crystal	symmetry	system	method	remark	energy ΔE above the bulk crystalline phase (T = 0 K) [eV per atom]	effective surface energy γ_eff at 0 K (excess energy per nominal area) [J/m2]
Pt	Fm-3m	free-standing (111) nanofilm (thickness 0.45 nm), 2 atomic layers	RPBE on rescaled PBEsol geometries	not checked against measurements	0.571	1.33
NiSi2 (nickel silicide)	Fm-3m	free-standing (111) nanofilm (thickness 3.11 nm), 30 atomic layers, both faces Si-terminated and cut 0.78 Å above the next Ni layer	RPBE on rescaled r²SCAN geometries	not checked against measurements	0.048	0.89
Cu	Fm-3m	free-standing (110) nanofilm (thickness 0.25 nm), 2 atomic layers	r²SCAN	not checked against measurements	0.937	1.66
TaN (tantalum nitride)	P-6m2	freestanding nanowire (growth direction [2-1-10], diameter 0.43 nm), 4 atoms per repeat, as Ta2N2	PBEsol on rescaled r²SCAN geometries	not checked against measurements	2.204	3.57
Cu-Al compound CuAl2	I4/mcm	free-standing (101) nanofilm (thickness 0.75 nm), 12 atomic layers, both faces Al-terminated and cut 0.34 Å above the next Cu layer	r²SCAN	not checked against measurements	0.289	1.21
Rh-Al compound RhAl	Pm-3m	free-standing (110) nanofilm (thickness 0.63 nm), 3 atomic layers	PBEsol on rescaled r²SCAN geometries	not checked against measurements	0.551	2.12
Co-Al compound CoAl	Pm-3m	freestanding nanowire (growth direction [100], diameter 0.78 nm), 12 atoms per repeat, as Al6Co6	GGA-PBEsol	not checked against measurements	1.030	2.86